We ran r²SCAN on FrRb$_{2}$Ga$_{9}$ in I-4m2 and found that its electron effective mass m$_{n}$* (density of states) is 1.1 m₀, its electron effective density of states (Nc) at 300 K is 3e+19 cm⁻³, its energy separation to the next conduction band is 0.51 eV, its hole mass is 0.25 m₀, its m*$_{DOS}$,h is 2.3 m₀ and its effective valence band density of states (300 K) is 8.9e+19 cm⁻³.
We ran r2SCAN+rVV10 on KCaBiBr6 in P-31c and found that its electron effective mass m$_{n}$* (density of states) is 8.9 m₀, its electron effective density of states (Nc) at 300 K is 6.7e+20 cm⁻³, its energy separation to the next conduction band is 0.00 eV, its hole mass is 11 m₀, its m*$_{DOS}$,h is 15 m₀ and its effective valence band density of states (300 K) is 1.5e+21 cm⁻³.
We ran r2SCAN+rVV10 on Cs$_{2}$Au$_{2}$SnS$_{4}$ in Fddd and found that its electron effective mass m$_{n}$* (density of states) is 0.42 m₀, its electron effective density of states (Nc) at 300 K is 6.9e+18 cm⁻³, its energy separation to the next conduction band is 0.62 eV, its hole mass is 2.4 m₀, its m*$_{DOS}$,h is 6.3 m₀ and its effective valence band density of states (300 K) is 4e+20 cm⁻³.
We ran r2SCAN+rVV10 on C2H4O6P2Sn2 in P21/c and found that its electron effective mass m$_{n}$* (density of states) is 2.3 m₀, its electron effective density of states (Nc) at 300 K is 9e+19 cm⁻³, its energy separation to the next conduction band is 0.00 eV, its hole mass is 2.2 m₀, its m*$_{DOS}$,h is 5.1 m₀ and its effective valence band density of states (300 K) is 2.9e+20 cm⁻³.
When Na2NiPuO6 in P21/c is calculated with r2SCAN+U, the electron effective mass m$_{n}$* (density of states) is 9.8 m₀, the electron effective density of states (Nc) at 300 K is 7.7e+20 cm⁻³, the energy separation to the next conduction band of the same spin is 0.00 eV, the spin splitting between the conduction band edges is 1.15 eV, the hole mass is 1.9 m₀ and the m*$_{DOS}$,h is 1.4 m₀.
When Cs$_{2}$Y$_{2}$SeS$_{3}$ in P3m1 is calculated with r2SCAN+rVV10, the electron effective mass m$_{n}$* (density of states) is 1.2 m₀, the electron effective density of states (Nc) at 300 K is 3.3e+19 cm⁻³, the energy separation to the next conduction band is 0.31 eV, the hole mass is 1.0 m₀, the m*$_{DOS}$,h is 2.3 m₀ and the effective valence band density of states (300 K) is 8.8e+19 cm⁻³.
We ran r2SCAN+U+rVV10 on KMnSbI6 in P312 and found that its electron effective mass m$_{n}$* (density of states) is 2.1 m₀, its electron effective density of states (Nc) at 300 K is 7.7e+19 cm⁻³, its energy separation to the next conduction band of the same spin is 0.00 eV, its hole mass is 4.6 m₀, its m*$_{DOS}$,h is 10 m₀ and its effective valence band density of states (300 K) is 8.3e+20 cm⁻³.
We ran r²SCAN on Cs$_{3}$PmNb$_{2}$O$_{8}$ in P-3m1 and found that its electron effective mass m$_{n}$* (density of states) is 1.6 m₀, its electron effective density of states (Nc) at 300 K is 5e+19 cm⁻³, its energy separation to the next conduction band is 0.00 eV, its hole mass is 5.4 m₀, its m*$_{DOS}$,h is 12 m₀ and its effective valence band density of states (300 K) is 1e+21 cm⁻³.
When Ra2YBiO6 in Fm-3m is calculated with r²SCAN, the electron effective mass m$_{n}$* (density of states) is 0.75 m₀, the electron effective density of states (Nc) at 300 K is 1.6e+19 cm⁻³, the energy separation to the next conduction band is 3.14 eV, the hole mass is 2.4 m₀, the m*$_{DOS}$,h is 9.6 m₀ and the effective valence band density of states (300 K) is 7.4e+20 cm⁻³.
We ran r2SCAN+U+rVV10 on Mg3MnCl8 in R-3m and found that its electron effective mass m$_{n}$* (density of states) is 6.8 m₀, its electron effective density of states (Nc) at 300 K is 4.5e+20 cm⁻³, its energy separation to the next conduction band of the same spin is 0.00 eV, its hole mass is 2.1 m₀, its m*$_{DOS}$,h is 3.2 m₀ and its effective valence band density of states (300 K) is 1.4e+20 cm⁻³.
We ran r2SCAN+rVV10 on NaCdInBr$_{6}$ in P312 and found that its electron effective mass m$_{n}$* (density of states) is 0.39 m₀, its electron effective density of states (Nc) at 300 K is 6.2e+18 cm⁻³, its energy separation to the next conduction band is 1.29 eV, its hole mass is 4.7 m₀, its m*$_{DOS}$,h is 15 m₀ and its effective valence band density of states (300 K) is 1.4e+21 cm⁻³.
When silicon pyrophosphate in P-1 is calculated with r²SCAN, the electron effective mass m$_{n}$* (density of states) is 0.52 m₀, the electron effective density of states (Nc) at 300 K is 9.4e+18 cm⁻³, the energy separation to the next conduction band is 1.94 eV, the hole mass is 6.1 m₀, the m*$_{DOS}$,h is 8.8 m₀ and the effective valence band density of states (300 K) is 6.5e+20 cm⁻³.
We ran r²SCAN on CuPO4 in Pnma and found that its electron effective mass m$_{n}$* (density of states) is 1.2 m₀, its electron effective density of states (Nc) at 300 K is 3.3e+19 cm⁻³, its energy separation to the next conduction band is 0.18 eV, its hole mass is 2.5 m₀, its m*$_{DOS}$,h is 6.6 m₀ and its effective valence band density of states (300 K) is 4.3e+20 cm⁻³.
We ran r2SCAN+rVV10 on Ba$_{2}$MnPuS$_{5}$ in Cmc2$_{1}$ and found that its electron effective mass m$_{n}$* (density of states) is 13 m₀, its electron effective density of states (Nc) at 300 K is 1.2e+21 cm⁻³, its energy separation to the next conduction band of the same spin is 0.00 eV, its hole mass is 4.1 m₀, its m*$_{DOS}$,h is 5.0 m₀ and its effective valence band density of states (300 K) is 2.8e+20 cm⁻³.
When Sr$_{3}$In$_{2}$Cl$_{8}$ in C2/m is calculated with r2SCAN+rVV10, the electron effective mass m$_{n}$* (density of states) is 0.63 m₀, the electron effective density of states (Nc) at 300 K is 1.2e+19 cm⁻³, the energy separation to the next conduction band is 0.51 eV, the hole mass is 3.0 m₀, the m*$_{DOS}$,h is 4.1 m₀ and the effective valence band density of states (300 K) is 2.1e+20 cm⁻³.
When C$_{16}$H$_{20}$N$_{4}$O$_{4}$ in P-1 is calculated with r2SCAN+rVV10, the electron effective mass m$_{n}$* (density of states) is 8.8 m₀, the electron effective density of states (Nc) at 300 K is 6.5e+20 cm⁻³, the energy separation to the next conduction band is 0.94 eV, the hole mass is 4.7 m₀, the m*$_{DOS}$,h is 5.6 m₀ and the effective valence band density of states (300 K) is 3.3e+20 cm⁻³.